DFT results

stannite-type HgCu<sub>2</sub>SiTe<sub>4</sub> by r²SCAN (remark: without LO-TO splitting) → highest Γ-point phonon frequency 350 cm-1
tetragonal Sn<sub>3</sub>HfO<sub>8</sub> (No. 115), [001] axis strained uniaxially by -0.5% by r²SCAN (remark: without LO-TO splitting) → highest Γ-point phonon frequency 759 cm-1
monoclinic Al<sub>2</sub>S<sub>2</sub>IBr (No. 8), sheared by +2.4% between the [010] and [100] axes by r2SCAN+D3(BJ) (remark: without LO-TO splitting) → highest Γ-point phonon frequency 493 cm-1
tetragonal CdZn<sub>2</sub>BeSe<sub>4</sub> (No. 111), using the BeZn<sub>2</sub>CdS<sub>4</sub> cell parameters by r²SCAN (remark: without LO-TO splitting) → highest Γ-point phonon frequency 566 cm-1